Simulation summary

RPBE on rescaled r²SCAN geometries run on Mo (space group Im-3m), pair formed by an off-center F_Mo substitutional defect and an interstitial C atom, 108-site supercell, 3.02 Å apart, sharing 2 host neighbours, C beside 6 Mo, F beside 5 Mo (remark: not checked against measurements; may include binding to the vacancy beside F; the interaction reaches far, so further shells and periodic images may matter) finished: binding energy (positive if they attract) = 0.191 eV
r2SCAN meta-GGA run on Cu (space group Fm-3m), substitutional Mg-P pair (both on Cu sites), 108-site supercell (remark: this method missed its lab check on indium's pairs in Cu and Ag) finished: binding energy (of the most stable configuration found, positive if they attract) = 0.055 eV
RPBE on rescaled r²SCAN geometries run on Ru (space group P63/mmc), substitutional Al-P pair (both on Ru sites), 96-site supercell, 4.61 Å apart, on lattice sites 4.69 Å apart, sharing 2 host neighbours (remark: the same calculation in r2SCAN missed its lab check on indium's pairs in Cu and Ag; the interaction reaches far, so further shells and periodic images may matter) finished: binding energy (positive if they attract) = 0.050 eV
r2SCAN meta-GGA run on NiSi (space group Pnma), C-H pair (C off-centre on a vacant Ni site and interstitial H), MnP type structure, 96-site supercell, 2.71 Å apart, sharing 1 host neighbour, C beside 4 Si and 1 Ni, H beside 3 Ni and 2 Si (remark: not checked against measurements; may include binding to the vacancy beside C; the interaction reaches far, so further shells and periodic images may matter) finished: binding energy (positive if they attract) = 0.087 eV
RPBE on rescaled r²SCAN geometries run on Co (space group Fm-3m), substitutional-interstitial Mn-C pair (Mn on the Co site), 108-site supercell, 3.96 Å apart, sharing 1 host neighbour, C beside 6 Co, antiparallel moments (remark: not checked against measurements) finished: binding energy (positive if they attract) = -0.021 eV